ωB97M-V/C-PCM//B3LYP-D4 gives the aqueous cleavage of the Sn-O bond of Sn(OH)3-OGa(OH)2(H2O) (a cluster model of an oxide of In, Ga, Zn or Sn, such as IGZO or ITO) by acid hydrolysis with H3O⁺ (3 more waters included explicitly, 1 mol dm⁻³ etchant, proceeds by hydrolysis) (remark: this method missed its lab check; includes the metal's uptake of water; the metal may hold too few waters; forms with a further bridge, which can be much lower, were left out) a G_rel of the reactant complex (RC) at 25 °C, with the infinitely separated reactants set to zero of -87.7 kJ/mol and a G(TS) − ΣG(isolated reactants) for Sn–O bond cleavage at 25 °C of -32.5 kJ/mol.
ωB97M-V/SMD//B3LYP-D4 predicts that aqueous-phase scission of the tungsten–oxygen bond in WO2(OH)-OWO2OH (a molecular model for WO3) by the HF2⁻ ion (1 more explicit water molecule(s), etchant 1 M, mechanism in which the metal first takes up the new group) (remark: this method missed its lab check; includes the metal's uptake of water; the metal may hold too few waters; with so few waters the separated reactants lie too high, so the etchant seems too reactive; forms with a further bridge, which can be much lower, were left out) has a G_rel of the reactant complex (RC) at 25 °C, with the infinitely separated reactants set to zero of -16.3 kJ/mol, a ΔG of the first intermediate (bond unbroken, new non-aqua ligand on the metal) vs. separated reactants at 25 °C of -59.7 kJ/mol, a relative Gibbs energy of TS2 (W-F formation and H transfer, 25 °C, separated reactants = 0) of -29.2 kJ/mol, a ΔG(separated reactants → Int2) at 25 °C, with the bond still intact and a new ligand other than water on the metal of -85.0 kJ/mol, a relative Gibbs energy of TS3 (W-O scission, 25 °C, separated reactants = 0) of -46.5 kJ/mol and a Gibbs energy ΔG of the post-reactive complex relative to the reactants at infinite separation (25 °C) of -65.7 kJ/mol.
ωB97M-V/C-PCM//B3LYP-D4 predicts that the aqueous cleavage of the Si-O bond of SiH(CH3)2-OSiH3 (a cluster model of a silylated oxide or low-k film) by acid hydrolysis with H3O⁺ (plus 3 explicit H2O, etchant conc. 1 M, proceeding associatively) (remark: this method missed its lab check; probably too high, as the hydronium must stay beside the bond) has a G_rel of the reactant complex (RC) at 25 °C, with the infinitely separated reactants set to zero of 46.0 kJ/mol, a Gibbs energy of the addition intermediate at 25 °C measured from the isolated reactants of 81.3 kJ/mol and a Gibbs energy ΔG of the post-reactive complex relative to the reactants at infinite separation (25 °C) of 57.1 kJ/mol.
r2SCAN-D4/SMD//B3LYP-D4 predicts that aqueous-phase scission of the tin–oxygen bond in Sn(OH)F2-OSn(OH)3 (a molecular model for SnO2) by the HF2⁻ ion (3 extra explicit H2O, [etchant] = 1 M, incoming ligand coordinates to the metal first) (remark: this method missed its lab check; includes the metal's uptake of water; the metal may hold too few waters; forms with a further bridge, which can be much lower, were left out) has a G_rel of the reactant complex (RC) at 25 °C, with the infinitely separated reactants set to zero of -151.2 kJ/mol, a relative Gibbs energy of TS1 (Sn-F bond forming and H transfer, 25 °C, separated reactants taken as zero) of -118.8 kJ/mol, a ΔG of the first intermediate (bond unbroken, new non-aqua ligand on the metal) vs. separated reactants at 25 °C of -192.0 kJ/mol, a Gibbs energy of the second transition state relative to the separated reactants (Sn-F forms, Sn-O breaks and H transfer, 25 °C) of -127.2 kJ/mol, a ΔG(separated reactants → Int2) at 25 °C, with the bond still intact and a new ligand other than water on the metal of -208.2 kJ/mol and a Gibbs energy of the third transition state relative to the separated reactants (Sn-O forms and Sn-O breaks, 25 °C) of -129.6 kJ/mol.